Q: What does DFT (r2SCAN) give for Sr2Zn4In3Ga [P-4m2]?
A: The width of the hyperbolic region is 0.00 eV and the absorptive part ε$_2$ of the interband dielectric function averaged from 800 to 2500 nm is 24.

Q: What does DFT (r2SCAN) give for Nb2O3F3 [R-3m]?
A: The width of the hyperbolic region is 0.27 eV and the absorptive part ε$_2$ of the interband dielectric function averaged from 800 to 2500 nm is 0.03.

Task: estimate the DFT (r2SCAN) result for intermetallic PdPt$_3$Ga$_2$ [No. 26].
Answer: width of the hyperbolic region 0.00 eV and absorptive part ε$_2$ of the interband dielectric function averaged from 800 to 2500 nm 39

Q: What does DFT (r2SCAN) give for CaNi$_4$P$_2$ (calcium nickel phosphide) [No. 166]?
A: The width of the hyperbolic region is 0.00 eV and the absorptive part ε$_2$ of the interband dielectric function averaged from 800 to 2500 nm is 24.

Q: What does DFT (r2SCAN) give for intermetallic Mg$_2$PtIn [No. 123]?
A: The width of the hyperbolic region is 0.00 eV and the absorptive part ε$_2$ of the interband dielectric function averaged from 800 to 2500 nm is 49.

Q: What does DFT (r2SCAN) give for intermetallic La$_2$Cu$_3$Ga [No. 69]?
A: The width of the hyperbolic region is 0.00 eV and the absorptive part ε$_2$ of the interband dielectric function averaged from 800 to 2500 nm is 48.

Q: What does DFT (r2SCAN) give for intermetallic Mg$_3$Pd$_2$PtZn$_3$ [No. 189]?
A: The width of the hyperbolic region is 0.00 eV and the absorptive part ε$_2$ of the interband dielectric function averaged from 800 to 2500 nm is 40.

Task: estimate the DFT (r2SCAN) result for intermetallic WRh$_3$Zn$_2$ [No. 123].
Answer: width of the hyperbolic region 0.00 eV and absorptive part ε$_2$ of the interband dielectric function averaged from 800 to 2500 nm 35

Q: What does DFT (r2SCAN) give for Y$_2$RuAuC (yttrium ruthenium gold carbide) [No. 123]?
A: The width of the hyperbolic region is 0.00 eV and the absorptive part ε$_2$ of the interband dielectric function averaged from 800 to 2500 nm is 21.

Task: estimate the DFT (r2SCAN) result for intermetallic ScTi$_2$Cu$_4$ [No. 139].
Answer: width of the hyperbolic region 0.00 eV and absorptive part ε$_2$ of the interband dielectric function averaged from 800 to 2500 nm 27

Task: estimate the DFT (r2SCAN) result for YBi$_2$Cu$_2$O$_4$Se$_2$ [No. 139].
Answer: width of the hyperbolic region 0.42 eV and absorptive part ε$_2$ of the interband dielectric function averaged from 800 to 2500 nm 3.8

Q: What does DFT (r2SCAN) give for ThPb [I41/amd]?
A: The width of the hyperbolic region is 0.00 eV and the absorptive part ε$_2$ of the interband dielectric function averaged from 800 to 2500 nm is 40.